Task: estimate the optB88-vdW//r²SCAN+rVV10 result for the reaction W(CO)6 → W(CO)5* + CO* at a full inhibitor layer of (dimethylamino)trimethylsilane (bound by SiMe3(NMe2) → SiC5H14N* + ½ H2; 2.0 per nm²) on clean (110) surface of tungsten (simulation cell cross-section 1.48 nm²) (remark: not checked against measurements; the inhibitors move aside, over an unknown barrier).
Answer: reaction energy (from the separated reactants to the adsorbed products) -3.23 eV

Task: estimate the rev-vdW-DF2//r²SCAN+rVV10 result for the reaction Ge-H* + MoO2Cl2 → Ge-MoO2Cl* + HCl on Si0.5Ge0.5(100), with OH on each dimer's Si and H on its Ge, on alternate sides of the row (1.22 nm² cell) (remark: not checked against measurements; one random arrangement of the alloy; other bonds change too).
Answer: reaction energy (from the separated reactants to the adsorbed products) -0.20 eV, reaction energy (from the separated reactants to the separated products) 0.32 eV and desorption energy of the gaseous product 0.52 eV

Task: estimate the r²SCAN+rVV10 result for the reaction Ru(cymene)(chd·H)* + H2 → RuH(cymene)* + chd·H2 on non-crystalline HfO2 (OH coverage 6.7 nm⁻²) carrying the adduct of O-H* + Ru(cymene)(chd) → O-Ru(cymene)(chd·H)* (simulation cell cross-section 1.19 nm²) (remark: not checked against measurements; one patch of a glass that a learned potential made).
Answer: reaction energy (from the separated reactants to the adsorbed products) 0.97 eV, reaction energy (from the separated reactants to the separated products) 1.48 eV and desorption energy of the gaseous product 0.51 eV

Q: What does optB88-vdW//r²SCAN+rVV10 give for the reaction Ru(tmm)(CO)3 → Ru(tmm)(CO)2* + CO* (Ru(tmm)(CO)3 = tricarbonyl(trimethylenemethane)ruthenium) at a full inhibitor layer of 1,2,4-triazole (bound by triazole → C2H2N3* + ½ H2; 5.4 per nm²), less one molecule per cell, on clean (111) surface of copper (simulation cell cross-section 1.48 nm²) (remark: not checked against measurements; a spectator ligand has slipped on or left its metal; the inhibitors move aside, over an unknown barrier)?
A: The reaction energy (from the separated reactants to the adsorbed products) is 0.77 eV.

Q: What does r²SCAN+rVV10 give for the reaction O-H* + HfCp(NMe2)3 → O-Hf(C5H5)(NMe2)2* + HNMe2 (HfCp(NMe2)3 = (cyclopentadienyl)tris(dimethylamido)hafnium) on α-cristobalite SiO2(101) with 4.9 single silanols per nm² (1.63 nm² cell) (remark: not checked against measurements)?
A: The reaction energy (from the separated reactants to the adsorbed products) is -2.26 eV, the reaction energy (from the separated reactants to the separated products) is -1.55 eV and the desorption energy of the gaseous product is 0.71 eV.

Q: What does rev-vdW-DF2//r²SCAN+rVV10 give for the reaction MoO2(acac)* + H2 → (MoO2(acac)·H2)* (with its H-H bond parted) on amorphous MoO3 with 4.1 OH per nm² (a model of molybdenum's native oxide), carrying the product of O-H* + MoO2(acac)2 → O-MoO2(acac)* + Hacac (simulation cell cross-section 1.46 nm²) (remark: not checked against measurements; one patch of a glass that a learned potential made; the precursor's own reaction is doubtful)?
A: The reaction energy (from the separated reactants to the adsorbed products) is -0.11 eV.

Task: estimate the rev-vdW-DF2//r²SCAN+rVV10 result for the reaction N-H* + MoF6 → N-MoF5* + HF on θ-TaN(0001) with every next-layer N site taken by NH (simulation cell cross-section 0.89 nm²) (remark: not checked against measurements; its electronic state is in doubt).
Answer: reaction energy (from the separated reactants to the adsorbed products) -0.94 eV, reaction energy (from the separated reactants to the separated products) -0.84 eV and desorption energy of the gaseous product 0.10 eV

Q: What does r²SCAN+rVV10 give for the reaction C3H8ClSi* + H2O → SiMe3Cl + OH* at a full inhibitor layer of chlorotrimethylsilane (bound by SiMe3Cl → SiC3H8Cl* + ½ H2; 2.5 per nm²) on clean (0001) surface of ruthenium (simulation cell cross-section 1.57 nm²) (remark: this method missed its lab check on layers' densities and losses; some of the layer's molecules broke further as it was packed)?
A: The reaction energy (from the separated reactants to the separated products, with the surface annealed) is -0.66 eV.

Task: estimate the r²SCAN+rVV10 result for the reaction Mo(CO)6 → MoC5O5* + CO* on bare NiSi(010) surface, indexed in Pnma with b as the shortest axis (simulation cell cross-section 1.13 nm²) (remark: not checked against measurements; the slab has a lower form).
Answer: reaction energy (from the separated reactants to the adsorbed products) -2.14 eV

Q: What does rev-vdW-DF2//r²SCAN+rVV10 give for the reaction [C2H6N]* + RuCpEt(CO)2 → [C2H6N]Ru(C5H5)Et(CO)* + CO (RuCpEt(CO)2 = dicarbonyl(cyclopentadienyl)(ethyl)ruthenium) at a full inhibitor layer of bis(dimethylamino)dimethylsilane (bound by SiMe2(NMe2)2 → SiC4H12N* + C2H6N*; 1.1 per nm²) on bare TiN(100) (1.78 nm² cell) (remark: not checked against measurements)?
A: The reaction energy (from the separated reactants to the adsorbed products) is 0.30 eV and the reaction energy (from the separated reactants to the separated products) is 1.14 eV.

Task: estimate the r²SCAN+rVV10 result for the reaction Ru(chd)(CO)3 → Ru(CO)3* + chd* (Ru(chd)(CO)3 = tricarbonyl(1,3-cyclohexadiene)ruthenium) on non-crystalline RuO2 skin on Ru(0001) carrying 3.8 OH groups per nm² (native oxide of ruthenium, modelled) (simulation cell cross-section 1.57 nm²) (remark: not checked against measurements; one patch of a glass that a learned potential made).
Answer: reaction energy (from the separated reactants to the adsorbed products) -0.98 eV

Q: What does rev-vdW-DF2//r²SCAN+rVV10 give for the reaction N-[C6H12BO2]* + HfCl4 → N-HfCl3* + [C6H12BO2]Cl at a full inhibitor layer of pinacolborane (bound by HBpin + H* → BC6H12O2* + H2; 1.7 per nm²) on amorphous Si3N4, surface groups: 4.3 NH2/nm² + 4.3 NH/nm² (simulation cell cross-section 1.16 nm²) (remark: not checked against measurements; its edge-sharing tetrahedra may be unusually reactive; one patch of a glass that a learned potential made; the slab has a lower form)?
A: The reaction energy (from the separated reactants to the adsorbed products) is -0.91 eV and the reaction energy (from the separated reactants to the separated products) is -0.02 eV.